harmonic transition-state theory on r2SCAN+rVV10//rev-vdW-DF2 predicts that the reaction SiH3Cl* → SiH3* + Cl* on Si-terminated PtSi(011) (axes b < a < c) precovered with 5.1 F per nm² (1.58 nm² cell) (remark: the same calculation in rev-vdW-DF2 missed its lab check on clean surfaces' barriers) has a log10(k_f/s⁻¹) at 200 °C of -4.2, a log10(k_f/s⁻¹) at 300 °C of -1.5, a log10(k_f/s⁻¹) at 400 °C of 0.4 and a log10 of the reactive sticking probability at 300 °C, assuming no blocking by the layer of -13.5.
harmonic transition-state theory on optB88-vdW//rev-vdW-DF2 gives the reaction (CH3)2NNH2* → N(CH3)2* + NH2* on Ru(0001) precovered with 1.3 dmbd per nm² (1.59 nm² cell, dmbd: 2,3-dimethylbutadiene) (remark: the same calculation in rev-vdW-DF2 missed its lab check on clean surfaces' barriers; may be too fast, as any rise to the separated fragments isn't counted) a log10(k_f/s⁻¹) at 200 °C of 9.9, a log10(k_f/s⁻¹) at 300 °C of 10.5 and a log10(k_f/s⁻¹) at 400 °C of 10.9.
harmonic transition-state theory on rev-vdW-DF2 gives decomposition of adsorbed CHNH to adsorbed CH and adsorbed NH on Al/Ru-terminated RuAl(110) (remark: this method missed its lab check on barriers) a log10(k_f/s⁻¹) at 200 °C of 5.0, a log10(k_f/s⁻¹) at 300 °C of 6.4, a log10(k_f/s⁻¹) at 400 °C of 7.4 and a log10 of the reverse rate coefficient in s⁻¹ per surface site at 300 °C, for unit coverages of the reacting species of 0.6.
harmonic transition-state theory on r2SCAN+rVV10//rev-vdW-DF2 gives the decomposition of TiF4* into TiF3* and F* over Si-terminated C54 TiSi2(111) with N(CH3)2 preadsorbed at 3.7 × 10¹⁴ cm⁻² (supercell area of 1.36 nm²) (remark: the same calculation in rev-vdW-DF2 missed its lab check on clean surfaces' barriers; the saddle has no imaginary mode on a rigid slab; the surface itself rearranges; the layer rearranges into a higher form than its reference, and a lower one may exist; may be too fast, as any rise to the separated fragments isn't counted) a log10(k_f/s⁻¹) at 200 °C of 7.9, a log10(k_f/s⁻¹) at 300 °C of 8.3, a log10(k_f/s⁻¹) at 400 °C of 8.6 and a log10 of the reactive sticking probability at 300 °C, assuming no blocking by the layer of -3.0.
harmonic transition-state theory on RPBE//rev-vdW-DF2 gives HCOOH* dissociation into CHOH* + O* on the Rh(111) surface at an acac coverage of 1.9 nm⁻² (1.57 nm² cell, acac: acetylacetonate) (remark: the barrier may be too high, as the path starts above the reactants' lowest state) a log10(k_f/s⁻¹) at 200 °C of -2.5, a log10(k_f/s⁻¹) at 300 °C of 0.1, a log10(k_f/s⁻¹) at 400 °C of 2.0, a log10 of the reverse rate coefficient in s⁻¹ per surface site at 300 °C, for unit coverages of the reacting species of 5.9 and a log10 of the reactive sticking probability at 300 °C, assuming no blocking by the layer of -17.6.
harmonic transition-state theory on RPBE//rev-vdW-DF2 predicts that dissociation of adsorbed CH3CH2CH into CH3CH2C* and H* on Al-terminated Ni2Al3(10-11) has a log10(k_f/s⁻¹) at 200 °C of -1.8, a log10(k_f/s⁻¹) at 300 °C of 0.8, a log10(k_f/s⁻¹) at 400 °C of 2.7 and a log10 of the reverse rate coefficient in s⁻¹ per surface site at 300 °C, for unit coverages of the reacting species of -2.4.
harmonic transition-state theory on optB88-vdW//rev-vdW-DF2 predicts that the reaction Ir(CH2CHCHCH2)(Cp)* → Ir(CH2CHCCH2)(Cp)* + H* on Ir(211) precovered with 1.6 (Cp) per nm² (supercell area of 1.82 nm²) (remark: the same calculation in rev-vdW-DF2 missed its lab check on clean surfaces' barriers; may be too fast, as any rise to the separated fragments isn't counted) has a log10(k_f/s⁻¹) at 200 °C of 3.8, a log10(k_f/s⁻¹) at 300 °C of 5.4, a log10(k_f/s⁻¹) at 400 °C of 6.5 and a log10 of the reactive sticking probability at 300 °C, assuming no blocking by the layer of 0.0.
harmonic transition-state theory on optB88-vdW//rev-vdW-DF2 gives the reaction Al(N(CH3)2)(Me-amd)* → Al(Me-amd)* + N(CH3)2* on Al/Cu-terminated η2-CuAl(001) (axes b < c < a) (Me-amd: N,N'-dimethylacetamidinate) (remark: the same calculation in rev-vdW-DF2 missed its lab check on barriers; the barrier may be too low, as DFT didn't follow the whole path) a log10(k_f/s⁻¹) at 200 °C of -3.6, a log10(k_f/s⁻¹) at 300 °C of -0.5, a log10(k_f/s⁻¹) at 400 °C of 1.6 and a log10 of the reverse rate coefficient in s⁻¹ per surface site at 300 °C, for unit coverages of the reacting species of 3.5.
harmonic transition-state theory on r2SCAN+rVV10//rev-vdW-DF2 predicts that the reaction Ta((CH3)3CN)(HN(CH3)2)(NH2)* → Ta((CH3)3CN)(NH2)* + HN(CH3)2* on N-terminated ε-TaN(10-11) (remark: the same calculation in rev-vdW-DF2 missed its lab check on barriers; the saddle is mainly another motion than the bond's breaking) has a log10(k_f/s⁻¹) at 200 °C of -1.1, a log10(k_f/s⁻¹) at 300 °C of 1.6, a log10(k_f/s⁻¹) at 400 °C of 3.4 and a log10 of the reverse rate coefficient in s⁻¹ per surface site at 300 °C, for unit coverages of the reacting species of -2.9.
harmonic transition-state theory on optB88-vdW//rev-vdW-DF2 gives dissociation of adsorbed SiF2N(CH3)2 into SiFN(CH3)2* and F* on Si-terminated Mo5Si3(110) (remark: the same calculation in rev-vdW-DF2 missed its lab check on barriers) a log10(k_f/s⁻¹) at 200 °C of 5.2, a log10(k_f/s⁻¹) at 300 °C of 6.8, a log10(k_f/s⁻¹) at 400 °C of 7.9 and a log10 of the reverse rate coefficient in s⁻¹ per surface site at 300 °C, for unit coverages of the reacting species of 9.0.
harmonic transition-state theory on rev-vdW-DF2 gives the reaction MoCp(CO)2(NO)* → Mo(CO)2(NO)* + (Cp)* on Mo(110) precovered with 4.6 NH per nm² (supercell area of 1.75 nm²) (remark: this method missed its lab check on clean surfaces' barriers; an adsorbed state may be short-lived; the barrier may be far too high, as the path may not begin at the reactant's lowest pose; DFT didn't follow the whole path; may be too fast, as any rise to the separated fragments isn't counted) a log10(k_f/s⁻¹) at 200 °C of -13.1, a log10(k_f/s⁻¹) at 300 °C of -8.4 and a log10(k_f/s⁻¹) at 400 °C of -5.1.
harmonic transition-state theory on r2SCAN+rVV10//rev-vdW-DF2 gives the reaction Al(CH3CH(CH2)CH3)2(dmap)* → Al(CH3CH(CH2)CH3)2* + dmap* on Al/Cu-terminated θ-CuAl2(101) (dmap: 1-dimethylamino-2-propoxide) (remark: the same calculation in rev-vdW-DF2 missed its lab check on barriers; the surface itself rearranges; DFT didn't follow the whole path) a log10(k_f/s⁻¹) at 200 °C of -0.4, a log10(k_f/s⁻¹) at 300 °C of 2.0, a log10(k_f/s⁻¹) at 400 °C of 3.7, a log10 of the reverse rate coefficient in s⁻¹ per surface site at 300 °C, for unit coverages of the reacting species of 1.7 and a log10 of the reactive sticking probability at 300 °C of -1.1.
harmonic transition-state theory on optB88-vdW//rev-vdW-DF2 gives RuCl4* → RuCl3* + Cl* over RuSi(110) in the CsCl structure type, Ru/Si-terminated, carrying 16.5 Ru/nm² (supercell area of 0.97 nm²) (remark: the same calculation in rev-vdW-DF2 missed its lab check on clean surfaces' barriers; the program warned about an electronic state; an adsorbed state may be short-lived; it may split as it lands; may be too fast, as any rise to the separated fragments isn't counted) a log10(k_f/s⁻¹) at 200 °C of 12.2, a log10(k_f/s⁻¹) at 300 °C of 12.3 and a log10(k_f/s⁻¹) at 400 °C of 12.4.
harmonic transition-state theory on rev-vdW-DF2 gives the reaction AlI3* → AlI2* + I* on Al/Co-terminated CoAl(110) precovered with 3.3 I per nm² (0.91 nm² cell) (remark: this method missed its lab check on clean surfaces' barriers; may be too fast, as any rise to the separated fragments isn't counted) a log10(k_f/s⁻¹) at 200 °C of 10.5, a log10(k_f/s⁻¹) at 300 °C of 10.9, a log10(k_f/s⁻¹) at 400 °C of 11.1 and a log10 of the reactive sticking probability at 300 °C, assuming no blocking by the layer of 0.0.
harmonic transition-state theory on RPBE//rev-vdW-DF2 predicts that the reaction SiH3Cl* → SiH3* + Cl* on Si-terminated IrSi(011) (axes b < a < c) precovered with 2.5 CH2CHCH2 per nm² (1.57 nm² cell) (remark: the saddle has no imaginary mode on a rigid slab; the layer rearranges into a higher form than its reference, and a lower one may exist; the saddle is mainly another motion than the bond's breaking; further bonds break past the saddle; the reactant is unbound in this method, so this means little) has a log10(k_f/s⁻¹) at 200 °C of 1.7, a log10(k_f/s⁻¹) at 300 °C of 3.4 and a log10(k_f/s⁻¹) at 400 °C of 4.6.
harmonic transition-state theory on r2SCAN+rVV10//rev-vdW-DF2 gives the surface step Ti(CH3)Cl3* + H* → TiCl3* + CH4* on the Si/Ti-terminated (0001) face of Ti5Si3 (remark: the same calculation in rev-vdW-DF2 missed its lab check on barriers; run without spin, with rev-vdW-DF2's change with spin added; the program warned about an electronic state; a much lower path may exist) a log10 of the forward rate constant in site⁻¹ s⁻¹ at 200 °C and unit coverages of -9.1, a log10 of the forward rate constant in site⁻¹ s⁻¹ at 300 °C and unit coverages of -5.2, a log10 of the forward rate constant in site⁻¹ s⁻¹ at 400 °C and unit coverages of -2.5 and a log10 of the reverse rate coefficient in s⁻¹ per surface site at 300 °C, for unit coverages of the reacting species of -6.9.
harmonic transition-state theory on r2SCAN+rVV10//rev-vdW-DF2 gives the reaction Zr(CH3)2(Cp)* → Zr(CH3)(Cp)* + CH3* on Si-terminated ZrSi2(021) (axes c < a < b) (remark: the same calculation in rev-vdW-DF2 missed its lab check on barriers) a log10(k_f/s⁻¹) at 200 °C of 9.0, a log10(k_f/s⁻¹) at 300 °C of 9.4, a log10(k_f/s⁻¹) at 400 °C of 9.8 and a log10 of the reverse rate coefficient in s⁻¹ per surface site at 300 °C, for unit coverages of the reacting species of 0.2.
harmonic transition-state theory on optB88-vdW//rev-vdW-DF2 predicts that the reaction Ni(CH2CHCH2)(Cp)* → Ni(CH2CHCH)(Cp)* + H* on Al/Ni-terminated NiAl(110) precovered with 12.8 Al per nm² (supercell area of 0.94 nm²) (remark: the same calculation in rev-vdW-DF2 missed its lab check on clean surfaces' barriers; the surface itself rearranges; may be too fast, as any rise to the separated fragments isn't counted) has a log10(k_f/s⁻¹) at 200 °C of 3.5, a log10(k_f/s⁻¹) at 300 °C of 5.2, a log10(k_f/s⁻¹) at 400 °C of 6.3 and a log10 of the reactive sticking probability at 300 °C of 0.0.
harmonic transition-state theory on optB88-vdW//rev-vdW-DF2 predicts that the elementary step SiH4* → SiH3* + H* on Mo3Si(110) (Si termination) with N(CH3)2 pre-adsorbed at 3.7 per nm² (supercell area of 1.35 nm²) (remark: the same calculation in rev-vdW-DF2 missed its lab check on clean surfaces' barriers; the layer rearranges into a higher form than its reference, and a lower one may exist; the search may have missed a lower arrangement of the layer) has a log10(k_f/s⁻¹) at 200 °C of 9.4, a log10(k_f/s⁻¹) at 300 °C of 10.1, a log10(k_f/s⁻¹) at 400 °C of 10.6, a log10 of the reverse rate coefficient in s⁻¹ per surface site at 300 °C, for unit coverages of the reacting species of 13.1 and a log10 of the reactive sticking probability at 300 °C, assuming no blocking by the layer of 0.0.
harmonic transition-state theory on rev-vdW-DF2 predicts that the SiHCl2–H bond-breaking step SiH2Cl2* → SiHCl2* + H* on Ni-terminated δ-Ni2Si(100) (b < a < c) with 13.4 Si nm⁻² preadsorbed (supercell area of 1.05 nm²) (remark: this method missed its lab check on clean surfaces' barriers; the surface itself rearranges) has a log10(k_f/s⁻¹) at 200 °C of 6.9, a log10(k_f/s⁻¹) at 300 °C of 7.8, a log10(k_f/s⁻¹) at 400 °C of 8.5, a log10 of the reverse rate coefficient in s⁻¹ per surface site at 300 °C, for unit coverages of the reacting species of -3.2 and a log10 of the reactive sticking probability at 300 °C of -4.4.
harmonic transition-state theory on RPBE//rev-vdW-DF2 gives the surface step RhH(PF3)2* + H* → Rh(PF3)2* + H2* on the Al/Rh-terminated (110) face of RhAl (remark: only an estimate, as no saddle converged) a log10 of the forward rate constant in site⁻¹ s⁻¹ at 200 °C and unit coverages of 9.6, a log10 of the forward rate constant in site⁻¹ s⁻¹ at 300 °C and unit coverages of 10.3, a log10 of the forward rate constant in site⁻¹ s⁻¹ at 400 °C and unit coverages of 10.8 and a log10 of the reverse rate coefficient in s⁻¹ per surface site at 300 °C, for unit coverages of the reacting species of 11.9.
harmonic transition-state theory on r2SCAN+rVV10//rev-vdW-DF2 predicts that the reaction CoH(tmeda)Cl* → Co(tmeda)Cl* + H* on Co(0001) (tmeda: tetramethylethylenediamine) (remark: the same calculation in rev-vdW-DF2 missed its lab check on barriers; only an estimate, as no saddle converged) has a log10(k_f/s⁻¹) at 200 °C of 7.6, a log10(k_f/s⁻¹) at 300 °C of 8.5 and a log10(k_f/s⁻¹) at 400 °C of 9.1.
harmonic transition-state theory on optB88-vdW//rev-vdW-DF2 predicts that the reaction cyclo[C(CH3)(SiCl3)CHCHCHCH]* → (MeCp)* + SiCl3* on Si-terminated HfSi(210) (axes b < c < a) (remark: the same calculation in rev-vdW-DF2 missed its lab check on barriers) has a log10(k_f/s⁻¹) at 200 °C of 4.6, a log10(k_f/s⁻¹) at 300 °C of 6.2, a log10(k_f/s⁻¹) at 400 °C of 7.3, a log10 of the reverse rate coefficient in s⁻¹ per surface site at 300 °C, for unit coverages of the reacting species of -14.9 and a log10 of the reactive sticking probability at 300 °C of -2.2.
harmonic transition-state theory on r2SCAN+rVV10//rev-vdW-DF2 gives the reaction NiCl2* → NiCl* + Cl* on Ni/Si-terminated NiSi(010) (axes b < a < c) (remark: the same calculation in rev-vdW-DF2 missed its lab check on barriers; the saddle has no imaginary mode on a rigid slab; it probably has a faster way to split) a log10(k_f/s⁻¹) at 200 °C of 11.7, a log10(k_f/s⁻¹) at 300 °C of 11.8, a log10(k_f/s⁻¹) at 400 °C of 11.9, a log10 of the reverse rate coefficient in s⁻¹ per surface site at 300 °C, for unit coverages of the reacting species of 6.4 and a log10 of the reactive sticking probability at 300 °C of 0.0.
harmonic transition-state theory on r2SCAN+rVV10//rev-vdW-DF2 predicts that the surface reaction Hf(NH)Br3(ads) → Hf(HBr)NBr2(ads) on HfN(100) with Hf/N termination (remark: the same calculation in rev-vdW-DF2 missed its lab check on barriers) has a log10(k_f/s⁻¹) at 200 °C of -22.7, a log10(k_f/s⁻¹) at 300 °C of -16.3, a log10(k_f/s⁻¹) at 400 °C of -11.8 and a log10 of the reverse rate coefficient in s⁻¹ at 300 °C of 11.4.